Calculated properties

formula	case	method	remark	result
amorphous In-Zn oxide (In:Zn = 5:1)	O atom (bonded to 2 In and 2 Zn; 3.59 Å from the defect) at an O vacancy (charge +2; the missing O was bonded to 3 In and 1 Zn; nearest metals In at 2.2 Å, In at 2.3 Å, Zn at 2.7 Å, In at 2.7 Å and In at 3.4 Å)	DFT-r2SCAN	such values missed their lab check; a learned potential made the glass	NQCC C_Q for ¹⁷O 1.25 MHz; η (EFG) 0.70
amorphous Ga-Zn oxide (Ga:Zn = 2:1)	O atom (neighbours Zn at 1.92 Å (which has 4 O), Zn at 2.00 Å (4 O), Ga at 2.04 Å (5 O), Ga at 2.05 Å (5 O); 3.74 Å from the defect) at interstitial H (charge -1; as H on metal; nearest metals Ga at 1.5 Å, Ga at 2.6 Å, Ga at 2.8 Å, Ga at 3.1 Å and Zn at 3.1 Å)	DFT-r2SCAN	such values missed their lab check; a learned potential made the glass; usually not the lowest form at this charge; includes a lasting rearrangement of the glass	NQCC C_Q for ¹⁷O -2.11 MHz; η (EFG) 0.74
amorphous InGaO_x (In/Ga = 1/2)	O atom (bonded to 3 Ga; 2.87 Å from the defect) at an O vacancy holding one H (charge +1; as H on metal; the missing O was bonded to 1 In and 3 Ga; nearest metals Ga at 1.9 Å, Ga at 1.9 Å, Ga at 2.2 Å, In at 2.3 Å and Ga at 3.4 Å)	HSE06 on r2SCAN geometries	such values missed their lab check; a learned potential made the glass	NQCC C_Q for ¹⁷O -5.01 MHz
amorphous Ga-Zn oxide (Ga:Zn = 5:1)	O atom (bonded to 3 Ga; 2.73 Å from the defect) (the lower in coupling of 2 such) at an O vacancy with one H 2.9 Å away (charge -1; as H on metal; the missing O was bonded to 3 Ga; the metals nearest to the vacant site are Ga at 1.5 Å, Ga at 1.6 Å, Ga at 2.1 Å, Ga at 3.1 Å and Ga at 3.5 Å)	LAK on r2SCAN geometries	such values missed their lab check; a learned potential made the glass; metals trap two of the electrons	NQCC C_Q for ¹⁷O 4.87 MHz
amorphous In-Ga-Zn oxide (In:Ga:Zn = 1:4:1)	O atom (bonded to 1 In, 1 Ga and 1 Zn; 3.48 Å from the defect) at an O vacancy holding one H (charge -1; as H on metal; the missing O was bonded to 3 Ga; nearest metals Ga at 1.5 Å, Ga at 2.1 Å, Ga at 2.4 Å, Ga at 3.7 Å and Ga at 3.8 Å)	HSE06 on r2SCAN geometries	such values missed their lab check; a learned potential made the glass; metals trap two of the electrons, and in HSE06 such forms are almost never as stable as charge +1; the sign means little, as η is near 1	NQCC C_Q for ¹⁷O -4.17 MHz
amorphous InGaO_x (In/Ga = 2/1)	O atom (bonded to 2 In and 1 Ga; 3.04 Å from the defect) at an O vacancy holding one H (charge -1; as H on metal; the missing O was bonded to 2 In and 2 Ga; nearest metals In at 1.9 Å, Ga at 1.9 Å, Ga at 2.1 Å, In at 2.6 Å and Ga at 3.5 Å)	DFT-r2SCAN	such values missed their lab check; a learned potential made the glass; metals trap two of the electrons, and in HSE06 such forms are almost never as stable as charge +1	NQCC C_Q for ¹⁷O 4.91 MHz; η (EFG) 0.27
amorphous InGaZnO4 of low density (4.75 g/cm³)	O atom (bonded to 2 In, 1 Ga and 1 Zn; 3.80 Å from the defect) at an O vacancy with one H 4.3 Å away (charge +1; as H on metal; the missing O was bonded to 2 In and 1 Ga; the metals nearest to the vacant site are Ga at 1.9 Å, In at 2.4 Å, In at 2.9 Å, Zn at 3.3 Å and Zn at 4.0 Å)	DFT-r2SCAN	such values missed their lab check; a learned potential made the glass	NQCC C_Q for ¹⁷O -2.96 MHz; η (EFG) 0.87
amorphous mixed oxide of indium, gallium and zinc in the atomic proportions 2:3:1	O atom (bonded to 2 In, 1 Ga and 1 Zn; 3.22 Å from the defect) at an O vacancy holding one H (charge +1; as H on metal; the missing O was bonded to 1 In and 2 Ga; nearest metals Ga at 1.6 Å, In at 2.5 Å, Ga at 2.8 Å, Ga at 2.8 Å and In at 3.2 Å)	LAK on r2SCAN geometries	such values missed their lab check; a learned potential made the glass; includes a lasting rearrangement of the glass	NQCC C_Q for ¹⁷O 3.49 MHz